When wurtzite-structure Al$_{0.75}$Sc$_{0.25}$N with 16.7% of its cation sites occupied by Ga ((0001) film at -1% biaxial strain, one quasi-random Al28Sc12Ga8N48 cell, lowest unconstrained path found for polarization reversal in 48 formula units) is calculated with LDA (remark: not checked against measurements), the energy barrier to polarisation reversal, ΔE$_b$ is 88.6 meV per formula unit.
We ran r2SCAN+rVV10 on the reaction Si-O + H2 → Si-H + H-O of one molecule with one Si-O bond in porous carbon-doped oxide (SiCOH) with a methyl-to-silicon ratio of 2:3 (Si$_{27}$C$_{18}$O$_{45}$H$_{54}$ supercell) (at one 1.62 Å bond picked for a low transition state, with the attacked Si bonded to 3 O and 1 C, and the leaving O to 2 Si at an angle of 136° to the bond, at the transition state) (remark: the glass is a bond-switching model) and found that its imaginary-mode wavenumber with the rest of the host held rigid is 893 1/cm, its d(Si–O) between the attacked and leaving atoms is 1.81 Å, its separation between the Si under attack and the incoming molecule's attacking H is 1.71 Å, its d(H_attacking–H_transferred) is 1.24 Å and its interatomic distance between the departing O and the migrating H is 1.08 Å.
When an O atom (bonded to 3 In; 1.85 Å from the defect) at interstitial H (charge +1; as a hydroxyl; nearest metals In at 2.6 Å, Zn at 2.6 Å, In at 2.7 Å, In at 3.1 Å and In at 3.2 Å) in non-crystalline In-Zn oxide of metal composition In:Zn = 2:1 is calculated with r2SCAN (remark: such values missed their lab check; a learned potential made the glass; includes a lasting rearrangement of the glass), the ¹⁷O quadrupolar coupling constant C_Q is 4.06 MHz and the quadrupolar asymmetry parameter η$_Q$ is 0.62.
We ran binary-encounter-Bethe (BEB) theory on Hartree-Fock orbitals with an ωB97M-V threshold on gaseous InMe2(OSiH3) (name: dimethyl(siloxo)indium) (remark: not checked against measurements) and found that its maximum total electron-impact ionization cross section is 15.1 Å² and its electron energy at the ionization cross section maximum is 76 eV.
When an isolated Sc atom on unsupported graphene with a tetravacancy centred on one C site, its three neighbours also missing is calculated with rev-vdW-DF2 on r2SCAN+rVV10 geometries (remark: not checked against measurements; leaving the opening costs more), the through-plane migration barrier across the sheet from the deepest site is 0.98 eV.
When an O atom (bonded to 2 In and 1 Ga at 1.81 to 2.31 Å) in amorphous InGaZnO$_4$ with a low mass density of 4.75 g cm⁻³ (defect-free, quenched sample 6) is calculated with HSE06 on r2SCAN geometries (remark: such values missed their lab check; a learned potential made the glass), the ¹⁷O quadrupolar coupling constant C_Q is -4.47 MHz.
We ran PBE0-D3(BJ) on the gas-phase reaction Ga(vinyl)3 → Ga(vinyl)2 + vinyl (remark: not checked against measurements) and found that its BDE_298 is 345.5 kJ/mol and its ΔrS(298 K, 1 bar) is 182 J/(mol K).
We ran HSE06 + one-dimensional multiphonon theory on N on Al's site in wurtzite AlN (P63mc) (net spin 0 μB at charge 0 and 1 μB at charge -1, in a metastable form at charge 0) (remark: a lower electronic state was found; such values missed their lab check badly, and real capture can be far faster) and found that its direct multiphonon electron capture cross-section at 300 K, charge state 0 is 9.4e-24 cm², its direct multiphonon electron capture cross-section at 150 K, charge state 0 is 2.7e-24 cm², its direct multiphonon electron capture cross-section at 450 K, charge state 0 is 5.8e-23 cm², its electron trapping coefficient at 300 K via direct multiphonon emission, trap charge state 0 prior to capture is 2e-16 cm³/s and its E$_σ$ for electron capture near 300 K, initial charge state q = 0 is 0.09 eV.
We ran PBE0-D3(BJ)//ωB97X-D3(BJ) on the gas-phase dissociation AsH2(NMe2) → AsH2 + NMe2 (remark: not checked against measurements) and found that its energy required to break the bond at T = 0 K is 2.17 eV.
We ran LAK on r2SCAN geometries on an In atom (bonded to 6 O and 1 H; to 6 O without the defect; 2.11 Å from the defect) at interstitial H (charge -1; as H on metal; nearest metals Zn at 1.8 Å, In at 2.0 Å, In at 2.1 Å, Zn at 3.2 Å and In at 3.3 Å) in a-In–Ga–Zn–O with cation ratio In:Ga:Zn = 10:1:1 (remark: such values missed their lab check, which had only other elements; a learned potential made the glass; usually not the lowest form at this charge) and found that its ¹¹⁵In quadrupole coupling C_Q (eQV_zz/h) is -236 MHz.
We ran HSE06 ΔSCF on r2SCAN+rVV10 geometries on a surface Si atom (bonded to Si and Ge, and to 2 O of the adsorbate; 2.5 Å below the adsorbate-free surface's top heavy atom) beside reacted O3 (split into 3 × O (on Si)) on Si0.5Ge0.5(100), with OH on each dimer's Si and H on its Ge, on alternate sides of the row (coverage 0.82 per nm²) (remark: one random arrangement of the alloy; other products may be lower) and found that its binding energy E$_b$ of the silicon 2p3/2 level with respect to the vacuum level of the surface without adsorbates (calibrated to one measured line) is 105.02 eV and its Si 2p3/2 BE shift from the substrate signal is 1.28 eV.
We ran HSE06+D3(BJ)//r2SCAN+rVV10 on Ta_2 cluster on the clean α-Al$_2$O$_3$(0001) surface (lowest form found, unreacted with the surface) (remark: the same calculation in r2SCAN+rVV10 missed its lab check) and found that its energy released per atom when isolated adatoms aggregate into the cluster (positive if exothermic) is 0.86 eV, its single-atom removal energy, referenced to an isolated adatom on the surface is 1.71 eV and its energy released per atom on forming the adsorbed cluster from free gas-phase atoms (positive if exothermic) is 4.52 eV.
When an O atom (bonded to 4 In; 3.06 Å from the defect) at an O vacancy (charge 0; the missing O was bonded to 1 In and 2 Ga; nearest metals Ga at 1.6 Å, In at 1.6 Å, Ga at 2.7 Å, Ga at 3.0 Å and In at 3.2 Å) in non-crystalline In-Ga oxide of metal composition In:Ga = 1:1 is calculated with r2SCAN (remark: not checked against measurements; a learned potential made the glass; with the core hole its sign may differ), the initial-state O 1s binding energy relative to the average for oxygen in the defect-free film is -0.56 eV and the ΔE$_B$(O 1s, initial state) with respect to the same site in the defect-free cell is -0.34 eV.
When the gas-phase dissociation InMe3(C2H4) → InMe3 + C2H4 is calculated with ωB97M-V//ωB97X-D3(BJ) (remark: not checked against measurements), the energy required to break the bond at T = 0 K is 0.27 eV.
We ran ωB97M-V//ωB97X-D3(BJ) on dissociative electron ionisation of an isolated TiCl$_4$(NH$_3$) molecule giving neutral TiCl$_3$(NH$_3$), Cl⁺ and 2 outgoing electrons (remark: not checked against measurements) and found that its thermochemical threshold at 0 K is 15.97 eV.
We ran HSE06 on r2SCAN geometries on an O atom (neighbours Zn at 1.94 Å (which has 4 O), Zn at 1.95 Å (4 O), In at 2.19 Å (6 O), In at 2.23 Å (6 O); 4.45 Å from the defect) at interstitial H (charge 0; as H on metal; nearest metals Zn at 1.7 Å, In at 1.8 Å, Zn at 2.7 Å, Ga at 3.3 Å and In at 3.4 Å) in a-In–Ga–Zn–O with cation ratio In:Ga:Zn = 1:1:2 (remark: a learned potential made the glass; the structure isn't a minimum in HSE06; this form is never the stable one in HSE06) and found that its s-orbital spin population in the atom's PAW sphere is 0.002 electrons and its spin-up minus spin-down p occupancy of the atom's PAW sphere is 0.098 electrons.